Calculations on a (100) slab of plutonium manganese silicide PuMn2Si2 [I4/mmm] (d_slab = 3.8 Å) with DFT-LDA yield a computed electronic band gap of 0.0 eV.

Calculations on the calcium lead tin telluride CaPbSn2Te4 [Imma] with HSE yield a computed electronic band gap of 0.9 eV.

Calculations on a (010) slab of barium germanide Ba3Ge4 [Immm] (d_slab = 12.4 Å) with HISS yield a computed electronic band gap of 0.0 eV.

Calculations on a (10-10) slab of cobalt aluminum germanide CoAl6Ge2 [P-62m] (d_slab = 5.7 Å) with HISS yield a computed electronic band gap of 0.0 eV.

Calculations on the Pd-Al compound Pd7Al3 [C2/m] with HSE yield a computed electronic band gap of 0.0 eV.

Calculations on the magnesium mercury zinc selenide MgHg2ZnSe4 [I-42m] with DFT-LDA yield a computed electronic band gap of 0.2 eV.

With evGW0@r2SCAN, we obtain for In3GaAl4SbAs7 [Pm] a computed electronic band gap of 0.9 eV.

Calculations on a 2D sheet of Mg2SeI2 [P-3m1] (1 monolayer) with HISS+SOC yield a computed electronic band gap of 3.6 eV.